| compound | space group | case | functional | volume [Å³/atom] |
|---|---|---|---|---|
| KTiON | Pca21 | - | DFT-r2SCAN | 16.3 |
| Sr4YBiSe4 | I4/m, No. 87 | - | r2SCANh | 31.1 |
| MgCr2O7 | Pa-3 | - | DFT-r2SCAN | 16.2 |
| ZrSe | I4_1md, No. 109 | - | r2SCAN+rVV10 | 20.0 |
| Ti16Ge8O47Se | P1, No. 1 | no spin | DFT-HSE06 | 19.5 |
| V4Os | P42/mmc | - | DFT-r2SCAN | 13.5 |
| ZrRhIr2Au2 | C2/m, No. 12 | - | DFT-r2SCAN | 16.1 |
| MgZn4Se5 | I-4m2 | - | r2SCAN+rVV10 | 23.1 |
| Ca3Ti5O12 | R-3c, No. 167 | - | r2SCAN+U | 12.5 |
| Cs2Mg2S3 | C2/m, No. 12 | - | r2SCAN+rVV10 | 31.3 |
| La5Ni11 | R3m, No. 160 | - | DFT-r2SCAN | 16.1 |
| NaBa2Sr2SiS4 | I-4, No. 82 | - | DFT-r2SCAN | 29.3 |